First-principles data

crystal & space group & theory & magnetic moment [Bohr magnetons per atom] \\
\hline
In1 P1 S4 & Cmcm, orthorhombic & optB86b-vdW & 0.00 \\